Simulation summary

We ran r2SCAN on Y2Se3 (C2/c) and found that its heat of formation is -2.19 eV per atom. We ran mBEEF on L21 MnCo2Sn (+1.12% [110]/[001] shear strain) and found that its net spin moment is 1.32 μB/atom. Experimentally, unstrained MnCo2Sn (Fm-3m) has a saturation moment per atom of 1.27 μB. When Zr2InAl (P4/mmm) is calculated with HSE06, the bulk modulus is 105 GPa. We ran PBEsol on Ge5SnS4Se2 (P-3m1) and found that its lowest optical phonon frequency at Γ (imaginary shown as negative) is -77.96 cm⁻¹. When YNbO4 (C2/m) is calculated with LDA, the electron effective mass is 1.14 m0. When WMoRu4Ag2 (Amm2) is calculated with HSE06, the mean density of states in a window of roughly ±0.2 eV centred on EF is 0.725 states/eV per atom. We ran LDA on Li3BiSe3S (Cm) (remark: without LO-TO splitting) and found that its ω_max(Γ) is 456 cm⁻¹. We ran r2SCAN on SnGe3S2Se2 (R3m) (remark: doubtful: it relaxed to a cell whose proportions differ from the given one's by over 8%) and found that its static k value is 37.1.